Calculated properties

* GaP (R-3m), at 4 GPa: GGA-PBE conduction-band effective mass 0.28 mₑ; vs measured: GaP (F-43m) at ambient pressure: electron mass 0.254 m_e
* MgZn5S6 (P3m1): GGA-PBE conduction-band effective mass 0.19 mₑ
* barium lead titanium oxide (Ba2PbTiO6) (Pmm2), -1.2% uniaxial strain along [100]: GGA-PBEsol conduction-band effective mass 0.29 mₑ
* TiO2(B) (C2/m), +2.4% biaxial strain in the (001) plane, other dimensions held: LDA conduction-band effective mass 2.23 mₑ; vs measured: unstrained TiO2 (anatase, I41/amd): electron mass 1 m_e (single crystal)